DFT results

According to r2SCAN meta-GGA, Fe4Pt5Cu (P4/mmm) has an average QTAIM charge of Fe of 0.80 e, an average QTAIM charge of Pt of -0.71 e and an average QTAIM charge of Cu of 0.36 e. At the r2SCAN meta-GGA level, YCu4Al (Cmmm) shows an average QTAIM charge of Y of 1.71 e, an average QTAIM charge of Cu of -0.74 e and an average QTAIM charge of Al of 1.24 e.